{"formula": "uncoated MgO(100) substrate", "case": "ordered monolayer of the amine C8H19N (R-NH2 → RNH2*, R = octyl), grafting density 3.25 molecules/nm², 2 per simulation cell", "xc": "rev-vdW-DF2", "remark": "this kind of calculation missed its lab check; such changes were mostly too negative", "coating-induced vacuum level shift without band bending [eV]": -1.32}
{"formula": "bare Rh(111)", "case": "ordered monolayer of the sulfonic acid C4H10O3S (R-SO3H → RSO3* + ½ H2, R = butyl), 3.22 molecules per nm², 1 per cell", "xc": "BEEF-vdW on rev-vdW-DF2 geometries", "remark": "this kind of calculation missed its lab check; such changes were mostly too negative", "work function shift ΔΦ on coating [eV]": -1.96}
{"formula": "uncoated TiN(100) substrate", "case": "ordered monolayer of the thiol C11H25NS (R-SH → RS* + ½ H2, R = 11-aminoundecyl), grafting density 3.74 molecules/nm², 1 per simulation cell", "xc": "optB88-vdW on rev-vdW-DF2 geometries", "remark": "this kind of calculation missed its lab check; such changes were mostly too negative; noisy by about 0.05 eV", "work function shift ΔΦ on coating [eV]": 1.64}
{"formula": "bare Nb(110)", "case": "ordered monolayer of the thiol C10H5F17S (R-SH → RS* + ½ H2, R = 1H,1H,2H,2H-perfluorodecyl), 3.26 molecules per nm², 1 per cell", "xc": "r2SCAN+rVV10 on rev-vdW-DF2 geometries", "remark": "this kind of calculation missed its lab check; such changes were mostly too negative", "work function shift ΔΦ on coating [eV]": 0.00}
{"formula": "bare anatase TiO2(101)", "case": "ordered monolayer of the phosphonic acid C11H26NO3P (R-PO(OH)2 → RPO3H* + H*, R = 11-aminoundecyl, H* on a surface anion), 2.58 molecules per nm², 1 per cell", "xc": "rev-vdW-DF2", "remark": "this kind of calculation missed its lab check; such changes were mostly too negative", "coating-induced vacuum level shift without band bending [eV]": -1.66}
{"formula": "bare Pt(111) substrate", "case": "ordered monolayer of the carboxylic acid C11H5F17O2 (R-COOH → RCOO* + ½ H2, R = 1H,1H,2H,2H-perfluorodecyl), grafting density 3.75 molecules/nm², 1 per simulation cell", "xc": "BEEF-vdW on rev-vdW-DF2 geometries", "remark": "this kind of calculation missed its lab check; such changes were mostly too negative", "work function shift ΔΦ on coating [eV]": 0.34}
{"formula": "bare RuAl(110)", "case": "ordered monolayer of the amine C4H11N (R-NH2 → RNH2*, R = butyl), 3.19 molecules per nm², 2 per cell", "xc": "rev-vdW-DF2", "remark": "this kind of calculation missed its lab check; r2SCAN+rVV10's magnetism here may be an artefact; such changes were mostly too negative", "work function shift ΔΦ on coating [eV]": -2.30}
{"formula": "uncoated RuO2(110) substrate", "case": "ordered monolayer of the phosphonic acid C4H11O3P (R-PO(OH)2 → RPO3H* + H*, R = butyl, H* on a surface anion), grafting density 5.1 molecules/nm², 2 per simulation cell", "xc": "rev-vdW-DF2", "remark": "this kind of calculation missed its lab check; r2SCAN+rVV10's magnetism here may be an artefact; such changes were mostly too negative; not every molecule is bonded to the surface; a proton has passed between the heads, so the equation gives their average form; without spin, though the layer may be magnetic", "work function shift ΔΦ on coating [eV]": -0.58}
{"formula": "clean wz-ZnO(10-10) surface", "case": "ordered monolayer of the carboxylic acid C13H26O2 (R-COOH → RCOO* + H*, R = dodecyl, H* on a surface anion), grafting density 2.98 molecules/nm², 1 per simulation cell", "xc": "optB88-vdW on rev-vdW-DF2 geometries", "remark": "this kind of calculation missed its lab check; such changes were mostly too negative", "coating-induced vacuum level shift without band bending [eV]": -0.79}
{"formula": "bare Ir(111)", "case": "ordered monolayer of the phosphonic acid C6H7O3P (R-PO(OH)2 → RPO3H* + ½ H2, R = phenyl), 3.93 molecules per nm², 2 per cell", "xc": "optB88-vdW on rev-vdW-DF2 geometries", "remark": "this kind of calculation missed its lab check; such changes were mostly too negative; noisy by about 0.05 eV", "work function shift ΔΦ on coating [eV]": -2.12}
{"formula": "bare Ru(0001) substrate", "case": "ordered monolayer of the amine C18H39N (R-NH2 → RNH2*, R = octadecyl), grafting density 4.54 molecules/nm², 2 per simulation cell", "xc": "rev-vdW-DF2", "remark": "this kind of calculation missed its lab check; such changes were mostly too negative", "work function shift ΔΦ on coating [eV]": -3.03}
{"formula": "bare Au(111) substrate", "case": "ordered monolayer of the alkyne C8H6 (R-C≡CH → RCC* + ½ H2, R = phenyl), grafting density 3.43 molecules/nm², 1 per simulation cell", "xc": "optB88-vdW on rev-vdW-DF2 geometries", "remark": "this kind of calculation missed its lab check; such changes were mostly too negative; noisy by about 0.05 eV; without the herringbone reconstruction", "work function shift ΔΦ on coating [eV]": -1.80}